Q: What does DD-PBE0 on HSE06 geometries give for the (Zr(In) + Mg(In)) complex in cubic In2O3 (charge +1, spin 1/2, on the In site with 6 O at a mean 2.18 Å and the In site with 6 O at a mean 2.19 Å, about C1 symmetry, nucleus: In with 6 O at 2.13 to 2.19 Å, 2.19 Å from the atom with the most spin)?
A: The NQCC of ¹¹⁵In is -92.4 MHz and the net spin within the atom's Voronoi cell is -0.009 electrons.

Q: What does RPBE give for migration of magnesium in the plane of the coincidence interface between Rh(111) and the Ti-terminated (111) face of TiN (matched at 16:13 surface cells, rotated by 13.9°, TiN strained by -0.4% and -0.4%) (remark: the same calculation in r2SCAN missed its lab check; an idealized interface; metastable, as the host can rebuild around the defect)?
A: The activation energy Q for diffusion parallel to [-101], incl. any defect formation is 2.96 eV, the activation energy Q for diffusion parallel to [1-21], incl. any defect formation is 2.96 eV, the minimum activation energy over directions, referenced to bulk diffusion is -0.35 eV and the Q_gb,min − Q_bulk + E_seg is -0.50 eV.

Task: estimate the PBEsol ΔSCF on r2SCAN+rVV10 geometries result for an O atom (bonded to H and Si, and to Ir of the surface) of intact adsorbed SiMe3(OH) on bare Ir(111) slab (coverage 0.98 per nm²) (remark: not checked against measurements).
Answer: core-level O 1s binding-energy shift (relative to O bonded to H and Si in gaseous SiMe3(OH), after adding the adsorbate-free surface's work function) -0.35 eV

Task: estimate the rev-vdW-DF2 result for an adatom of hydrogen on the Mo3Si(110) surface terminated by silicon atoms (the most weakly bound atom of an adsorbed layer of 10.3 H atoms/nm² (7 per cell), with the others left on the surface, most stable site).
Answer: h_H above the clean-surface top atomic plane 0.97 Å, distance between H and the closest Si atom 1.68 Å, distance between H and the closest Mo atom 1.89 Å, d(H–H) to the nearest other atom of the adlayer 2.22 Å and Bader effective charge of H -0.48 e

Q: What does HISS give for the point defect Mg(Al) in theta-Al2O3 (on the Al site with 6 O neighbours at a mean 1.93 Å, net spin 2 μB at charge +1 and 1 μB at charge 0) (remark: from an extrapolated curve; such barriers missed their lab check, and real ones can be far lower)?
A: The hole capture barrier E_b (classical, CCD, initial charge state q = 0) is 0.09 eV and the Marcus barrier for hole capture in charge state 0 is 0.09 eV.

Q: What does PBEsol ΔSCF on r2SCAN+rVV10 geometries give for a Ti atom (in C9H24N3Ti; bonded to 3 N, and to O of the surface) of the adsorbed product of the step O-H* + Ti(NEtMe)4 → O-Ti(NEtMe)3* + HNEtMe on hydroxylated anatase TiO2 (001) facet with 4.7 singly coordinated OH groups per nm² (coverage 0.78 per nm²) (remark: its lab check passed, but had no case like this; the real surface's full reconstruction is left out; its calibration, in a metal, may not carry over; the product may have lower forms; less sure for a transition metal in a compound)?
A: The Ti 2p3/2 binding energy (referenced to the vacuum level of the adsorbate-free surface, calibrated to one measured line) is 460.60 eV.

Q: What does HSE give for a Si atom (bonded to 1 H at 1.60 Å and 3 Si at 2.33 to 2.35 Å; bonded to the added H; 6.9 Å into the Si from the Si/SiO2 interface at the channel's lower face) at interstitial H (charge +1; 7.8 Å into the Si from the Si/SiO2 interface at the channel's lower face) in a stack of ZrO2 on Si(001) with an interfacial SiO2 layer (remark: one small model of the interface)?
A: The ground-state Si partial charge from intrinsic atomic orbitals is 0.22 e.

Task: estimate the rev-vdW-DF2 result for an adlayer of RuCp on Ru(10-15) (1.35 nm² cell) (remark: a lone adsorbate has a lower form).
Answer: work function Φ at 0.7 nm⁻² 4.36 eV and Bader net charge per adsorbed species (mean) at 0.7/nm² 0.09 e

Task: estimate the LAK ΔSCF on r2SCAN geometries result for a Ga atom (neighbours O at 1.83, 1.84 and 1.93 Å; H at 1.55 Å; nearest metal Zn at 2.97 Å; 1.55 Å from the defect) at an O vacancy holding one H (charge -1; as H on metal; the missing O was bonded to 3 Ga; nearest metals Ga at 1.6 Å, Ga at 2.1 Å, Ga at 2.2 Å, Zn at 3.2 Å and Ga at 3.6 Å) in amorphous ternary oxide containing gallium and zinc in a mole ratio of 5 to 1 (remark: not checked against measurements; a learned potential made the glass; metals trap two of the electrons; without the cell's charged background, about 0.2 eV higher per unit of positive charge).
Answer: Ga 2p XPS binding energy shift vs. the mean over Ga atoms in the defect-free film -0.49 eV

Task: estimate the DD-PBE0 on HSE06 geometries result for the (N(O) + N(O)) complex in zircon-type HfSiO4 (charge -1, spin 1/2, about C1 symmetry, nucleus: N with 1 Si at 1.65 Å and 2 Hf at 2.03 to 2.19 Å, part of the defect, 2.74 Å from the atom with the most spin) (remark: this charge is never the stable one).
Answer: ¹⁴N Fermi contact hyperfine constant 11.8 MHz, ¹⁴N anisotropic hyperfine constant b (A∥ = a + 2b) 7.29 MHz, ¹⁴N NQCC 1.11 MHz and net spin within the atom's Voronoi cell 0.140 electrons

Q: What does r²SCAN give for an O atom (bonded to 2 Ga and 1 Zn; 2.87 Å from the defect) at an O vacancy holding two H (charge 0; as two H on metals; the missing O was bonded to 1 Ga and 3 Zn; nearest metals Zn at 2.0 Å, Ga at 2.2 Å, Zn at 2.3 Å, Zn at 2.3 Å and Ga at 3.3 Å) in amorphous ternary oxide containing gallium and zinc in a mole ratio of 1 to 2 (remark: not checked against measurements; a learned potential made the glass; with the core hole its sign may differ)?
A: The initial-state O 1s core-level binding energy shift relative to the O average in the defect-free film is -0.05 eV and the initial-state oxygen 1s core-electron binding energy minus that of the same atom without the defect is -0.15 eV.

Q: What does binary-encounter-Bethe (BEB) theory on G0W0 levels//ωB97X-D3(BJ) give for gaseous TiCpH2 (name: (cyclopentadienyl)dihydridotitanium) (remark: not checked against measurements)?
A: The peak total electron-impact ionisation cross-section is 16.7 Å² and the E(σ_max) for electron-impact ionization is 72 eV.

Q: What does LAK on r2SCAN geometries give for a Zn atom (bonded to 4 O; 3.53 Å from the defect) at an O vacancy (charge +2; the missing O was bonded to 1 In and 3 Zn; nearest metals Zn at 2.1 Å, Zn at 2.1 Å, In at 2.5 Å, Zn at 2.8 Å and In at 3.3 Å) in amorphous ternary oxide containing indium and zinc in a mole ratio of 1 to 3 (remark: such values missed their lab check; a learned potential made the glass)?
A: The electric quadrupole interaction constant C_Q(⁶⁷Zn) is -15.4 MHz.

Q: What does r²SCAN give for interfacial diffusion of Al at the Mo(110)/TiN(111) coincidence interface with Ti-terminated TiN (matched at 14:13 surface cells, rotated by 0.8°, TiN strained by 0.2% and -2.7%) (remark: this method missed its lab check; an idealized interface; may depend on the cell's width)?
A: The minimum activation energy over directions, referenced to bulk diffusion is -0.27 eV and the Q_gb,min − Q_bulk + E_seg is -0.40 eV.

Task: estimate the RPBE on r2SCAN+rVV10 geometries result for a shorted MIM capacitor with a wurtzite Al0.67Sc0.33N(0001) dielectric and W(110) electrodes (8 cation planes thick, ordered alloy with zigzag chains of the rarer cation, bcc W strained to fit the film, abrupt single-domain model, with 1/3 N added for each outermost cation at its top interface) (remark: not checked against measurements).
Answer: change in mean electron barrier of both interfaces on polarization reversal (P_up − P_down) -0.07 eV and [E(P↑) − E(P↓)]/A -0.84 J m⁻²

Q: What does PBEsol on HSE06 geometries give for Sn on P's site in zinc-blende GaP (F-43m) (charge 0, spin 1/2, about C1 symmetry, nucleus: P with 4 Ga at 2.34 to 2.37 Å, 3.91 Å from the atom with the most spin)?
A: The net spin within the atom's Voronoi cell is 0.055 electrons.

Q: What does r2SCAN+rVV10 give for antipolar Pbca-Hf0.75Zr0.25O2 with 6.25% of the host cations replaced by gallium and 1.56% of the oxygen sites left vacant to compensate (stress-free, one quasi-random Hf23Zr7Ga2O63 cell)?
A: The V per cation is 32.86 Å^3.

Task: estimate the HSE result for interstitial F in a TaN(001)/a-SiO2/TaN(001) stack with an excess of 4.0 O per nm² (1.7 Å from the electrode's outer plane at interface 1, 8.0×10¹³ per cm²) (remark: one site in one model; not checked against measurements).
Answer: formation energy at the metal gate Fermi level, chemical potential from F2 molecules -4.07 eV

Q: What does optB86b-vdW on r2SCAN geometries give for diffusion of interstitial lithium in hexagonal TaN (P-62m) (remark: not checked against measurements)?
A: The migration energy along [001] is 1.00 eV and the E_m (3D) is 2.17 eV.

Q: What does LAK on r2SCAN geometries give for the nearest metal to an H on metal at an O vacancy holding one H (charge +1) in amorphous oxide with a metal composition of In:Ga:Zn = 3:1:1 (remark: such values missed their lab check; a learned potential made the glass; some sites include a lasting rearrangement of the glass)?
A: The mean abs(C_Q) of ⁷¹Ga for 8 sites with Ga as that atom is 17.2 MHz, the smallest magnitude of the ⁷¹Ga quadrupole coupling constant C_Q over 8 sites where the metal is Ga is 6.8 MHz, the maximum absolute ⁷¹Ga quadrupolar coupling constant C_Q among 8 sites where that atom is Ga is 32.2 MHz, the 1σ site-to-site scatter of the unsigned ⁷¹Ga quadrupole coupling C_Q (e²qQ/h) for 8 sites where the atom in question is Ga is 8.1 MHz, the average absolute C_Q of ⁷¹Ga, 3 sites with 3 O and 1 H neighbours is 17.0 MHz and the average absolute C_Q of ⁷¹Ga, 5 sites with 4 O and 1 H neighbours is 17.3 MHz.

Q: What does r2SCAN molecular dynamics give for one impact of a neutral 50 eV Ar atom on adsorbate-free Cu(111) (incident at 30° from the normal, on a line that passes 0.44 Å from Cu at the top and 1.77 Å from Cu at the top, slab at 0 K, depths below the host's highest atom, negative above it) (remark: one trajectory, not a mean)?
A: The E_kin,slab(t = 0.8 fs) is 0.00 eV, the E_kin,slab(t = 5 fs) is 0.00 eV, the E_kin,slab(t = 9.2 fs) is 0.00 eV, the E_kin,slab(t = 13.4 fs) is 0.00 eV, the E_kin,slab(t = 17.7 fs) is 0.04 eV and the E_kin,slab(t = 22.5 fs) is 7.20 eV.

Task: estimate the harmonic transition-state theory on rev-vdW-DF2 result for the reaction Rh(CH2CHCH2)(CO)2* → Rh(CO)2* + CH2CHCH2* on Si-terminated MnP-type RhSi(011) (axes b < a < c) precovered with 20.2 Rh per nm² (1.58 nm² cell) (remark: this method missed its lab check on clean surfaces' barriers; an adsorbed state may be short-lived; it may split as it lands; the surface itself rearranges; may be too fast, as any rise to the separated fragments isn't counted).
Answer: decadic logarithm of the forward rate coefficient in s⁻¹ at 200 °C 11.8, decadic logarithm of the forward rate coefficient in s⁻¹ at 300 °C 12.2 and decadic logarithm of the forward rate coefficient in s⁻¹ at 400 °C 12.5

Q: What does RPBE//rev-vdW-DF2 give for Al(N(CH3)2)I2 adsorbed on Al/Cu-terminated θ-CuAl2(101) (remark: the same calculation in rev-vdW-DF2 missed its lab check on binding energies)?
A: The ΔG_ads (harmonic approximation, 200 °C, 10 Pa) is 0.52 eV, the ΔG_ads (harmonic approximation, 300 °C, 10 Pa) is 0.81 eV and the ΔG_ads (harmonic approximation, 400 °C, 10 Pa) is 1.10 eV.

Task: estimate the HISS result for the point defect Zr(i) in m-ZrO2 (net spin 0 μB at charge +2 and 1 μB at charge +1) (remark: a lower electronic state was found; such values missed their lab check).
Answer: vertical emission energy for radiative electron capture at charge state +2 0.69 eV and vertical absorption energy for exciting an electron from the defect at charge +1 to the conduction band 2.24 eV

Task: estimate the r²SCAN result for Cr on Si's site at the 90° Shockley partial in Si (Fd-3m) (Burgers vector 1/6⟨112⟩, line along ⟨110⟩, glide plane (111), core structure: glide set, with the single-period reconstruction, one defect per 15.4 Å of line) (remark: not checked against measurements).
Answer: ε(0/-1) − E_VBM,bulk at the core 0.26 eV and charge transition level ε(0/-1) in the bulk, relative to the VBM 0.77 eV

Q: What does optB88-vdW//rev-vdW-DF2 give for SiH3SiH2SiH2 on CH2CHCH2-covered, Si-terminated NiSi2(111) (CH2CHCH2 coverage 5.2 nm⁻²) (1.15 nm² cell) (remark: the same calculation in rev-vdW-DF2 missed its lab check on clean surfaces; the surface itself rearranges; an adsorbed state may be short-lived; the layer has a lower arrangement that the search missed; the search may have missed a lower arrangement of the layer)?
A: The change in adsorption energy relative to the clean surface (positive = weaker binding) is 0.96 eV.

Task: estimate the G0W0@ωB97X-D3(BJ)//ωB97X-D3(BJ) result for gaseous IrCp(CO)(NH3) (name: ammine(carbonyl)(cyclopentadienyl)iridium) (remark: not checked against measurements).
Answer: binding energy of occupied level 1, counted from the highest, with levels of like energy grouped 6.1 eV, binding energy of occupied level 2, counted from the highest, with levels of like energy grouped 7.1 eV, binding energy of occupied level 3, counted from the highest, with levels of like energy grouped 8.0 eV, binding energy of occupied level 4, counted from the highest, with levels of like energy grouped 8.6 eV, binding energy of occupied level 5, counted from the highest, with levels of like energy grouped 9.4 eV and binding energy of occupied level 6, counted from the highest, with levels of like energy grouped 9.8 eV

Q: What does optB88-vdW on rev-vdW-DF2 geometries give for an ordered monolayer of the thiol C4H10S (R-SH → RS* + ½ H2, R = butyl) on clean TiC(100) surface (4.29 molecules per nm², 2 per cell) (remark: not checked against measurements)?
A: The average reaction energy per adsorbate (uncoated surface and gas as reference, negative = favourable) is -1.01 eV.

Q: What does GGA-PBEsol give for a perovskite-type SrTiO3/SrHfO3 superlattice with (110) interfaces (1 and 3 cation planes in turn, stress-free, space group P21, pseudocubic axes a ≤ b) (remark: not checked against measurements; omits the quantum motion that keeps real SrTiO3 non-polar)?
A: The mean Ti polar displacement along the a axis is 0.000 Å, the average Ti polar off-centering along b is 0.000 Å and the polar displacement parallel to c averaged over titanium sites is 0.166 Å.

Q: What does HSE06 ΔSCF give for a Ga atom (bonded to 1 F at 1.78 Å and 3 N at 1.93 to 1.95 Å; bonded to the added F; 0.8 Å into the GaN from the interface at the Ga face (0001) of GaN) at a Ga dangling bond (backed by three N) with added F (charge 0; at the interface at the Ga face (0001) of GaN) in a stack of SiO2 on the polar planes of GaN (remark: atoms' shifts narrowly missed their lab check; one small model of the interface)?
A: The ΔE_B(Ga 2p) with respect to the mean E_B inside the GaN without the defect is 0.01 eV.

Task: estimate the r²SCAN result for a Ga atom (bonded to 5 O; to 6 O without the defect; 2.41 Å from the defect) at an O vacancy holding one H (charge -1; as H on metal; the missing O was bonded to 3 Ga; nearest metals Ga at 1.5 Å, Ga at 2.1 Å, Ga at 2.4 Å, Ga at 3.7 Å and Ga at 3.8 Å) in amorphous In-Ga-Zn oxide (In:Ga:Zn = 1:4:1) (remark: not checked against measurements; a learned potential made the glass; metals trap two of the electrons, and in HSE06 such forms are almost never as stable as charge +1; without the cell's charged background, about 0.2 eV higher per unit of positive charge; with the core hole its sign may differ).
Answer: initial-state Ga 1s core-level binding energy shift relative to the Ga average in the defect-free film 0.01 eV and initial-state gallium 1s core-electron binding energy minus that of the same atom without the defect 0.18 eV

Task: estimate the r2SCAN ΔSCF result for the (Ti(Hf) + Sc(Hf)) complex in ZrHfO4 (Pc) (polar orthorhombic phase, Hf and Zr in alternate (001) planes, charge -1, atom: O with 1 Ti at 1.83 Å, 1 Zr at 2.23 Å and 1 Sc at 2.27 Å, 1.8 Å from the defect) (remark: such values missed their lab check).
Answer: O 1s BE shift referenced to the same crystallographic site in the pristine host -0.21 eV, ΔE_B(O 1s) relative to the perfect-crystal O site average -0.43 eV, initial-state contribution to the O 1s core-level shift relative to the same site in the perfect crystal 0.17 eV and final-state relaxation contribution to the O 1s BE shift from the perfect-lattice value at the same site -0.38 eV